Calculated properties

At the DFT-r2SCAN level, NbTaCa₂O₄F₂ (Ima2, no. 46) shows a K_0 of 136 GPa. At the r2SCAN+U level, VAlDy₂O₆ (P2₁/c, no. 14) shows a K_0 of 212 GPa. According to r2SCAN+U, double perovskite bismuth nickel manganese oxide (P2₁/c, no. 14) has a K_0 of 142 GPa. According to DFT-r2SCAN, AgCu2PSe4 (Pmn21) has a K_0 of 64 GPa. At the r2SCAN+rVV10 level, BaCsP (P4/nmm, no. 129) shows a K_0 of 17 GPa. According to DFT-r2SCAN, tetragonal palladium oxide has a K_0 of 180 GPa. According to r2SCAN+rVV10, VTl₅O₅ (P1, no. 1) has a K_0 of 21 GPa. At the DFT-r2SCAN level, Sn₂PtO₆ (P4₂/mnm, no. 136) shows a K_0 of 224 GPa. At the r2SCAN+rVV10 level, Al₂Zr₃SiC₅ (P6₃mc, no. 186) shows a K_0 of 196 GPa. According to DFT-r2SCAN, Tm19S24 (C2/m) has a K_0 of 74 GPa. At the DFT-r2SCAN level, V6NiBe (Pm-3) shows a K_0 of 197 GPa. According to DFT-r2SCAN, tin dioxide (SnO₂) (Pbca, no. 61) has a K_0 of 182 GPa. In the lab, SnO2 (P42/mnm) shows a bulk modulus of 205 GPa.